Simulation summary

Compound  Space group  Method  Result
LiMgIn2  P4/mmm  r2SCAN  transmittance of daylight through a film 10 nm thick 27 %; contrast of the reflectance between polarisations at 250 nm 5 points
Ga$_{2}$MgY$_{2}$  P4/mbm  r2SCAN  transmittance of daylight through a film 10 nm thick 30 %; contrast of the reflectance between polarisations at 800 nm 18 points